At the HSE06 level, a substitutional Mn impurity at the Si site in zinc-blende SiC (3C polytype, charge -1, spin 2, about Cs symmetry, nucleus: Si with 4 C at 1.83 to 1.89 Å, 3.11 Å from the atom with the most spin) shows a Voronoi spin population of the atom of 0.024 electrons, a local s-channel spin population (PAW-sphere projection) of 0.003 electrons, a p-orbital spin population in the atom's PAW sphere of 0.005 electrons and a d contribution to the site's PAW-sphere spin magnetisation of 0.005 electrons. At the DD-PBE0 on HSE06 geometries level, a substitutional Se impurity at the O site in baddeleyite-type HfO2 (charge -1, spin 1/2, on the O site with 3 Hf at a mean 2.08 Å, about C1 symmetry, nucleus: Hf with 7 O at 2.04 to 2.26 Å, 6.71 Å from the atom with the most spin) shows a Voronoi spin population of the atom of 0.002 electrons.